Calculated properties

crystal & symmetry & case & functional & calculated smallest direct gap [eV] & experiment \\
\hline
CaSnTe$_2$ & R$\bar{3}$m & - & DFT-r2SCAN & 1.368 & - \\
strontium orthosilicate & I4/mmm & with the lattice vectors of Ca$_2$SiO$_4$ & DFT-HSE06 & 6.115 & - \\
ScInN$_2$ & R3m & biaxially strained by -1.5% in the (0001) plane, cell otherwise fixed & DFT-PBEsol & 1.413 & - \\
In$_3$GaAlN$_5$ & R3m & under biaxial strain of +1.5% in the (10$\bar{1}$0) plane & GW (G₀W₀@HSE06) & 1.072 & - \\
Na2GeMoN4 & I-4 & +1.6% uniaxial strain along [001] & DFT-HSE06 & 3.043 & - \\
Zn$_2$SnSiN$_4$ & I$\bar{4}$ & under biaxial strain of +2% in the (001) plane & DD-RSH-CAM & 3.319 & - \\
silicon carbide & P$\bar{6}$m2 & -3% strain along [0001], no Poisson relaxation & DFT-HSE06 & 2.738 & unstrained SiC (3C, F-43m): smallest direct gap = 6.0 eV (298 K) \\
zinc-blende CdSe & F-43m & - & DFT-HSE06 & 1.504 & band gap = 1.7 eV (sphalerite, 300 K, direct) \\